- zinc-blende ZnS (space group F4̄3m, No. 216), +2.4% isotropic strain within the (001) plane: r2SCAN effective mass of electrons 0.18 mₑ [lab value: unstrained ZnS (zincblende, F-43m): electron mass = 0.34 m_e (average mass at zone centre)]